Calculated properties

## orthorhombic SrAgSn₃ (space group Cmcm)
r2SCAN results
interband ε2 (3 eV): 15
interband ε2 (5 eV): 4.4

## trigonal RbCaVBr₆ (space group P312)
r2SCAN+U+rVV10 results
electron mass (in the ab plane): 12 m_e
electron mass (along c): 7.2 m_e